Computed values

Task: estimate the r²SCAN+SOC result for a (10-10) slab of Na2ThF6 [P321, no. 150] (20.7 Å thin film) (remark: doubtful: it includes the strain energy of another functional's geometry).
Answer: γ_surf 0.32 J m-2

Task: estimate the r²SCAN+D3(BJ) result for a (100) slab of K2MgGeS4 [C2, no. 5] (3.5 Å thin film).
Answer: γ_surf 0.43 J m-2

Q: What does r²SCAN give for a (100) slab of Sc2Zn [I4/mmm, no. 139] (9.8 Å thin film)?
A: The γ_surf is 1.45 J m-2.

Q: What does r²SCAN+SOC give for a (0001) slab of Sr3RhN3 [P63/m, no. 176] (7.9 Å thin film)?
A: The γ_surf is 0.76 J m-2.

Task: estimate the PET-OMat-S (machine-learned potential) result for the (010) surface of Zn3In [Cmcm] (12.6 Å film).
Answer: γ_surf 0.29 J m-2

Task: estimate the r²SCAN result for a (100) slab of stannite Cu2CdGeSe4 [I-42m, no. 121] (5.7 Å thin film).
Answer: γ_surf 0.66 J m-2

Task: estimate the PET-OMAD-S (machine-learned potential) result for the (010) surface of AgGaS2 [Pna21] (4.0 Å film).
Answer: γ_surf 0.35 J m-2

Task: estimate the r²SCAN+SOC result for a (10-10) slab of Ca3Mg4Y2 [P-3m1, no. 164] (9.5 Å thin film) (remark: doubtful: it includes the strain energy of another functional's geometry).
Answer: γ_surf 0.87 J m-2

Q: What does optB88-vdW give for a (010) slab of LiAlSe2 [Pna21, no. 33] (8.3 Å thin film) (remark: doubtful: it includes the strain energy of another functional's geometry)?
A: The γ_surf is 0.64 J m-2.

Q: What does MACE-MPA-0 (machine-learned potential) give for a (100) slab of YScAg4 [Cmmm, no. 65] (5.1 Å thin film)?
A: The γ_surf is 0.89 J m-2.

Q: What does PET-OMat-S (machine-learned potential) give for a (100) slab of Ga3NAsSb [Imm2, no. 44] (7.5 Å thin film)?
A: The γ_surf is 0.29 J m-2.

Task: estimate the LDA result for a (11-20) slab of LiBa2CuP2 [P-6m2, no. 187] (4.3 Å thin film) (remark: doubtful: it includes the strain energy of another functional's geometry).
Answer: γ_surf 0.64 J m-2